Simulation summary

HSE06 hybrid DFT run on Pd2SnSi in Pmn21 finished: computed bandgap = 0.00 eV
r2SCAN shifted to the HSE06 gap run on Na₃PdRh₃O₈ in #166 finished: computed E_onset − Eg = 0.00 eV, absorption threshold for vertical transitions at α = 10 μm⁻¹ = 2.54 eV, direct contribution to the absorption coefficient at 589 nm = 0.00 per μm, ideal solar cell efficiency for a 0.5 μm thick absorber with direct absorption only = 19.5 %